Task: estimate the DFT-PBE result for Al2In2Sb3N [Cmm2].
Answer: mean distance from Al to its nearest neighbour 1.918 Å